Computed values

Within DD-PBE0 on HSE06 geometries, a Zn substitutional on Al neighboring a Ca substitutional on Al (Zn_Al–Ca_Al) in wurtzite AlN (charge -1, spin 1/2, about Cs symmetry, nucleus: N with 4 Al at 1.86 to 1.91 Å, 2.79 Å from the atom with the most spin, mean of 2 alike) is found to have a ¹⁴N isotropic hyperfine coupling constant of 3.29 MHz, an axial part b of the ¹⁴N hyperfine interaction (A∥ = a_iso + 2b) of 2.39 MHz and a local spin population from Voronoi analysis of 0.040 electrons.